Task: estimate the transition-state theory on ωB97M-V//r2SCAN+rVV10 result for tricarbonyl(trimethylenemethane)ruthenium adsorbed on hydroxylated m-ZrO2(-111) with 4.5 × 10¹⁴ bridging OH/cm² (surface cell area 1.33 nm², p = 10 Pa) (remark: not checked against measurements).
Answer: log10 of the equilibrium fractional coverage by the intact molecule, ignoring reactions (250 °C) -6.4

Q: What does r2SCAN + one-dimensional multiphonon theory with HSE06 coupling give for substitutional germanium on the nitrogen site in GaN (overall spin moment 1 μB when the defect charge is +4, 2 μB when it is +3, metastable arrangement when it is +4) (remark: it has rearranged away from the named sites; one charge is never the lowest (negative U); the same atoms are lower as another defect; the spin is unsure; a lower electronic state was found; one vibration describes it poorly; one charge would lose its carrier to a band; from an extrapolated curve; other routes probably dominate; depends on where the coupling is taken; such values missed their lab check badly, and real capture can be far faster)?
A: The direct multiphonon capture cross-section at 300 K (electron capture at charge +4) is 6.7e-18 cm².